First-principles data

Task: estimate the HSE06 on r²SCAN geometries result for a Ga atom (bonded to 4 O at 1.82 to 1.89 Å) in amorphous InGaZnO4 (cooled at 270 K/ps) (defect-free, quenched sample 2) (remark: such values missed their lab check; a learned potential made the glass).
Answer: ⁷¹Ga quadrupolar coupling constant C_Q 15.3 MHz

Task: estimate the HSE06 on r²SCAN geometries result for a Ga atom (bonded to 5 O at 1.87 to 1.99 Å) in amorphous In-Ga-O with In:Ga = 1:2 (pristine structure from quench run 2) (remark: such values missed their lab check; a learned potential made the glass).
Answer: ⁷¹Ga quadrupolar coupling constant C_Q -6.2 MHz